{"compound": "Fe3Si (110) (Fm-3m) covered by LaRu2 (110) (Fd-3m)", "method": "r2SCAN+rVV10", "separation work [J/m^2]": 3.85, "shortest interatomic distance across the interface [Å]": 2.40, "junction contact potential [eV]": -1.24}
{"compound": "ilmenite-type ZnTiO3", "space_group": "R-3", "system": "(0001) surface", "method": "r2SCAN+rVV10", "ionization energy [eV]": 6.61}
{"compound": "SrTiO3 (110) (Pm-3m) covered by SrMg2Bi2 (10-11) (P-3m1)", "method": "r2SCAN+rVV10", "separation work [J/m^2]": 0.997, "shortest interatomic distance across the interface [Å]": 1.95, "interface dipole [eV]": -0.105}
{"compound": "ScHf5N6", "space_group": "C2/m", "method": "r2SCAN+rVV10", "DFT (r2SCAN+rVV10) work of adhesion to the magnesium (0001) surface [J/m^2]": 1.32}
{"compound": "Y2SiO5 (10-1) (C2/c) covered by CaH2 (001) (Pnma)", "method": "r2SCAN+rVV10", "separation work [J/m^2]": 1.41, "shortest interatomic distance across the interface [Å]": 2.19, "interface dipole [eV]": -0.267}
{"compound": "Rh (111) in contact with matlockite-structured BiOCl (001)", "method": "r2SCAN+rVV10", "equilibrium interfacial distance d0 [Å]": 2.44}
{"compound": "Fd-3m Ca2Nb2O7(110) on P2/c Lu2WO6(001)", "method": "r2SCAN+rVV10 with HSE06 band edges", "valence band lineup (Ca2Nb2O7 measured from Lu2WO6) [eV]": 1.52, "conduction band lineup (Ca2Nb2O7 measured from Lu2WO6) [eV]": -0.297}
{"compound": "WTeSe on MoTe2", "method": "r2SCAN+rVV10", "interlayer binding energy per unit area [meV Å⁻²]": 17.4, "interlayer distance d [Å]": 3.70, "interface dipole [eV]": 0.0569}
{"compound": "IrO2 (101) (P42/mnm) covered by Ti6O (10-10) (P-31c)", "method": "r2SCAN+rVV10", "separation work [J/m^2]": 6.55, "shortest interatomic distance across the interface [Å]": 1.89, "junction contact potential [eV]": -2.12}
{"compound": "Pm-3m YMg(100) on Fm-3m TiN(100), fit 2", "method": "r2SCAN+rVV10", "separation work [J/m^2]": 1.81, "shortest interatomic distance across the interface [Å]": 2.36, "junction contact potential [eV]": 0.216}
{"compound": "GaGeTe (0001) (R-3m) covered by Mo2C (101) (Pbcn)", "method": "r2SCAN+rVV10", "shortest interatomic distance across the interface [Å]": 2.70, "interface dipole [eV]": -0.427}
{"compound": "Ag(111) on Mg-ended KMgF3(001) (cubic perovskite structure)", "method": "r2SCAN+rVV10", "remark": "this method failed a lab check: a work of adhesion's change between two substrates", "ideal work of separation (W_sep) [J/m^2]": 0.450, "adhesion work (no more than twice the surface energy of the metal) [J/m^2]": 0.455, "θc [°]": 129}
{"compound": "TiN (100) (Fm-3m) covered by LaSn3 (100) (Pm-3m)", "method": "r2SCAN+rVV10", "separation work [J/m^2]": 1.20, "shortest interatomic distance across the interface [Å]": 2.41, "junction contact potential [eV]": 0.513}
{"compound": "film of GeF2 (011) (P212121) on AgI (110) (F-43m)", "method": "r2SCAN+rVV10 with HSE06 band edges", "valence band lineup (GeF2 measured from AgI) [eV]": -1.64, "conduction band lineup (GeF2 measured from AgI) [eV]": 1.23}
{"compound": "TlInGa2Se4", "space_group": "I422", "method": "HSE06", "HSE06 hole complexity factor": 2.7, "hole mass mh along the lowest-mass direction with the HSE06 hybrid functional [m_0]": 0.38, "maximum effective mass of holes over all directions with the HSE06 hybrid functional [m_0]": 5.30, "minimum same-k energy spacing between the topmost valence band and the next near the valence band maximum in HSE06 [eV]": 1.04, "assured p-type complexity factor at the HSE06 level": 2.7, "assured DOS mass md* for holes from HSE06 [m_0]": 1.05}
{"compound": "BaPd (111) (Cmcm) covered by LuS (100) (Fm-3m)", "method": "r2SCAN+rVV10", "separation work [J/m^2]": 1.19, "shortest interatomic distance across the interface [Å]": 2.52, "junction contact potential [eV]": -0.317}
{"compound": "Au (111) contact to monolayer WS2", "method": "r2SCAN+rVV10 with HSE06 band edges", "remark": "this method failed a lab check: a barrier's change between two contacts, against spectra", "n-type barrier height [eV]": 0.798, "p-type barrier height [eV]": 1.27}
{"compound": "FeSi-type ruthenium monosilicide", "system": "(201) face", "method": "r²SCAN", "surface energy [J/m^2]": 2.33}
{"compound": "Ti8N5", "space_group": "P-4m2", "system": "partner: sapphire(0001), face: (1 0 0)", "method": "a learned potential, on a structure that it relaxed and DFT didn't", "interfacial adhesion work W_adh with α-alumina (0001) (MLIP energies and relaxed geometry, without DFT relaxation) [J/m^2]": 1.03, "ML force field wetting ratio Wa/Wc on (0001) sapphire (MLFF-relaxed, not DFT-relaxed)": 0.25}
{"compound": "P63/mmc Mg(10-11) on R-3m RbLaS2(10-14)", "method": "r2SCAN+rVV10", "shortest interatomic distance across the interface [Å]": 2.56, "interface dipole [eV]": 1.55}
{"compound": "CdI2/PtTeSe van der Waals heterostructure", "method": "HSE06 with r2SCAN's spin-orbit shift", "calculated Eg(PtTeSe) [eV]": 1.13, "calculated Eg(CdI2) [eV]": 3.12}
{"compound": "CuZn–a-SiO2 interface", "method": "r2SCAN with HSE06 band edges", "remark": "a learned potential made the glass; doubtful", "p-type barrier height [eV]": 5.08}
{"compound": "Mg3Se2S", "space_group": "Cmc21", "method": "derived from HSE06 and from an estimate of the branch point (r2SCAN)", "shifted branch point energy EBP above the conduction band edge [eV]": -1.474}
{"compound": "SrSi6N8 (010) (Imm2) covered by Al2O3 (0001) (R-3c)", "method": "r2SCAN+rVV10", "separation work [J/m^2]": 2.32, "shortest interatomic distance across the interface [Å]": 1.60, "interface dipole [eV]": -0.857}
{"compound": "P4/mmm FePt(101) on I-42d AgAlSe2(101)", "method": "r2SCAN+rVV10", "shortest interatomic distance across the interface [Å]": 2.50, "interface dipole [eV]": 0.216}
{"compound": "ZrO2 (110) (Pca21) covered by NbSe2 (0001) (P63/mmc)", "method": "r2SCAN+rVV10", "remark": "this method failed a lab check: work of separation", "separation work [J/m^2]": 0.548}
{"compound": "film of Ca2ZnN2 (001) (I4/mmm) on CaBr2 (100) (Pnnm)", "method": "r2SCAN+rVV10 with HSE06 band edges", "valence band lineup (Ca2ZnN2 measured from CaBr2) [eV]": 5.00, "conduction band lineup (Ca2ZnN2 measured from CaBr2) [eV]": 0.714}
{"compound": "film of CaZrO3 (100) (Pnma) on MgAs4 (100) (P41212)", "method": "r2SCAN+rVV10 with HSE06 band edges", "valence band lineup (CaZrO3 measured from MgAs4) [eV]": -2.82, "conduction band lineup (CaZrO3 measured from MgAs4) [eV]": 1.41}
{"compound": "Cr (110) in contact with fluorite-structured CaF2 (111)", "method": "r2SCAN+rVV10 with HSE06 band edges", "n-type barrier height [eV]": 2.83}
{"compound": "MgZnSe2", "space_group": "I-42d", "method": "HSE06", "calculated minimum direct energy gap [eV]": 3.01, "calculated band gap with SOC [eV]": 2.88}
{"compound": "Fm-3m CoSi2(110) on C2/c BiVO4(010), fit 3", "method": "r2SCAN+rVV10", "shortest interatomic distance across the interface [Å]": 1.68, "interface dipole [eV]": -0.0628}
{"compound": "I-42d CdSnP2(110) on F-43m InSb(110)", "method": "r2SCAN+rVV10 with HSE06 band edges", "valence band lineup (CdSnP2 measured from InSb) [eV]": -0.349, "conduction band lineup (CdSnP2 measured from InSb) [eV]": 0.761}